DFT results

crystal, symmetry, system, method, remark, result
(010)-oriented AlLa2Si surface, Pmc2_1, 6.1 Å thick layer, DFT-HSE06, doubtful: it includes the strain energy of another functional's geometry, surface energy 1.08 J/m2
Sn4Rh, I4_1/acd, -, r²SCAN+D3(BJ)-ATM, -, volume 23.0 Å³/atom
Mo2BiCuO8, P1, "neutral interstitial Bi, supercell size: 36 atoms", PBEsol+U, -, net spin moment of the cell 1.001 μB; largest spin moment on one atom 0.885 μB
AgCo2Sc5, Fmmm, "Pd dopant on an Ag site, 1 of 4 replaced", SevenNet-0 (machine-learned potential), -, substitution energy -1.19 eV